Simulation summary

KCaVO$_4$ (space group Cc) (element: K) was studied in HSE06, where its average binding energy per K atom in the voids equals 0.49 eV, its average potassium insertion voltage equals 0.49 V, its ΔV/V$_0$ on K insertion equals -1.3 %, its E$_{hull}$ of the K-filled phase (that phase excluded from the hull) equals 71 meV/atom and its calculated energy gap E$_g$ of the potassium-filled host equals 1.97 eV.

Within Boltzmann equation in PET-OMat, on a structure that the potential relaxed and DFT didn't, HoTaO3 (space group Ima2) (temperature: 300) is found to have an average κ$_L$ at room temperature (MLIP, BTE) of 16.11 W/(m K), a MLIP-BTE lattice thermal conductivity κ$_L$ in the best-conducting direction at room temperature of 23.28 W/(m K), a lattice thermal conductivity along the least conductive direction at room temperature (BTE, machine-learned potential) of 5.27 W/(m K), a κ$_L$,max/κ$_L$,min at room temperature (MLIP, BTE) of 4.42, an orientation-averaged phonon thermal conductivity at room temperature excluding phonon-isotope scattering (BTE with MLIP force constants) of 16.13 W/(m K) and a MLIP-BTE average phonon linewidth normalized by frequency at room temperature of 0.90 %.

Within HSE06, Ca$_2$Ga$_2$O$_5$ (space group Pbcm) is found to have a calculated smallest valence-to-conduction band separation at the same k-point of 4.02 eV, a calculated density of 4.56 g/cm^3 and an energy relative to the most stable decomposition products of 25 meV/atom.

Within HSE06, LiZnGaO$_3$ (space group C222) is found to have a volume per atom of 11 Å³/atom.